Sn₂CuPdLa in Cmme, platinum dopant on a palladium site (Pt_Pd), 1/6 substitution
functional: SG4
density of states within about 0.4 eV of the Fermi energy: 0.451 states/eV per atom

Bi2Te3-type In₂Te₃
functional: BEEF-vdW
density of states within about 0.4 eV of the Fermi energy: 0.389 states/eV per atom

Zr5In3 in Cmmm, Mg substituting for In (next to 4 In and 8 Zr), 8.33% Mg
functional: DFT-r2SCAN
density of states within about 0.4 eV of the Fermi energy: 0.879 states/eV per atom

NaAuGe in Imm2
functional: DFT-HSE06
density of states within about 0.4 eV of the Fermi energy: 0.236 states/eV per atom

Mn2ZnGa9 in Cm, close pair
functional: DFT-r2SCAN
density of states within about 0.4 eV of the Fermi energy: 0.456 states/eV per atom
spin polarization near the Fermi level: -37.97 %
total spin magnetic moment of the cell: 11.85 μB
largest single-site spin moment (m_max): 3.147 μB

TiAl3-type Pd₃Ta, titanium dopant on a tantalum site (Ti_Ta), 1/9 substitution
functional: DFT-HSE06
density of states within about 0.4 eV of the Fermi energy: 0.282 states/eV per atom

Ga₂ZnRh₄Mg in P4/mmm, cobalt dopant on a zinc site (Co_Zn), 1/4 substitution
functional: DFT-r2SCAN
density of states within about 0.4 eV of the Fermi energy: 0.329 states/eV per atom
spin polarization near the Fermi level: -9.56 %
total spin magnetic moment of the cell: 2.912 μB
largest single-site spin moment (m_max): 2.284 μB

Al₃RhTa₂ in P6₃/mmc, scandium dopant on a tantalum site (Sc_Ta), 1/12 substitution
functional: DFT-PBEsol
density of states within about 0.4 eV of the Fermi energy: 0.624 states/eV per atom

CaPd6As4 in P-6m2
functional: optB88-vdW
density of states within about 0.4 eV of the Fermi energy: 0.546 states/eV per atom

Sn₂MoNb₅ in P4̄m2, vanadium dopant on a niobium site (site 1 of 2), 5% V substitution
functional: DFT-PBEsol
density of states within about 0.4 eV of the Fermi energy: 1.002 states/eV per atom

Pd₅La₂Ge₂ in P4/mmm, neutral vacancy on the palladium sublattice (V_Pd) (12-fold site), 36-atom supercell
functional: r2SCAN+SOC
density of states within about 0.4 eV of the Fermi energy: 0.445 states/eV per atom

Zr3TiTe8 in C2/m, neutral F interstitial, 24-atom cell
functional: r2SCAN+D3(BJ)
density of states within about 0.4 eV of the Fermi energy: 0.277 states/eV per atom